DFT results

[hybrid DFT (HSE06)] scheelite-type lutetium orthovanadate, Ti_Lu, 1-in-4 replacement (remark: doubtful: it includes the strain energy of another functional's geometry): substitution energy E_sub = 2.9 eV
[PET-OMat-S (machine-learned potential)] Ti₈HfVGe₆ [I4̄2m]: bulk modulus = 129 GPa
[DFT-PBEsol] HgCoC₄N₄S₄ [C2], Coᵢ×, supercell size: 28 atoms (remark: doubtful: it relaxed to a cell whose proportions differ from the given one's by over 8%): net μ_spin per cell = 7 Bohr magnetons, largest single-site spin moment (m_max) = 2.238 Bohr magnetons
[HSE06+D3(BJ)] Ga₃SeS₂ [Cm], 2D form, 1L (remark: doubtful): ionization potential = 6.5 eV
[DFT (r2SCAN)] HfPd2Cu [P4/mmm], neutral Pd vacancy, 32-atom cell: avg. 1NN radial relaxation around the defect (+ outward, − inward) = -0.042 Å, displacement d_max of the most displaced host atom = 0.054 Å
[AM05+U] Cs2NaFeBr6 [I4/mmm], Ra substituting for Cs, 1 in 6 (remark: not the ground state): net μ_spin per cell = 14 Bohr magnetons, largest single-site spin moment (m_max) = 4.110 Bohr magnetons
[DFT (r2SCAN)] PdSnS(0 0 1) surface [P2₁3], d_slab = 12.2 Å: electron affinity = 4.8 eV
[EV93] copper(I) hexafluoroantimonate [R3̄], Sb_Cu×, supercell size: 32 atoms (remark: doubtful): spin polarization near the Fermi level = -6.34 %
[DFT (r2SCAN)] ordered Si₀.₅Ge₀.₅ [P6̄m2], As_Ge (site 1 of 3), 1-in-24 replacement: substitution energy E_sub = 0.4 eV
[LAK] K₂AgBr₅ [I4mm]: CBM effective mass = 0.43 m0
[PET-OMat-S (machine-learned potential)] Fe₂PtNi₄(0 1 0) surface [Cm], d_slab = 6.4 Å: surface energy per unit area = 2.2 J/m²
[optB88-vdW] HfAgZn₁₄ [Amm2], Vac_Zn× (next to 2 Ag, 2 Hf and 7 Zn), supercell size: 32 atoms: density of states N(E) averaged over approximately E_F ± 0.4 eV = 0.289 states/eV per atom
[DFT-PBEsol] cubic boron arsenide [F4̄3m], Bi_As, 1-in-27 replacement: substitution energy E_sub = 2.5 eV
[DFT-PBEsol] Ru₄CoIr₇ [C2]: density of states N(E) averaged over approximately E_F ± 0.4 eV = 0.970 states/eV per atom, energy of mixing ΔE_mix (reference states: RuCo₂ and RuIr₂, both in space group Immm) = 4.074 meV per atom
[DFT (LDA)] CdI2-type hafnium diselenide, 2D form, 1L: CBM effective mass = 0.31 m0
[DFT (LDA)] NiIn₂Te₄ [I4̄]: density of states N(E) averaged over approximately E_F ± 0.4 eV = 0.735 states/eV per atom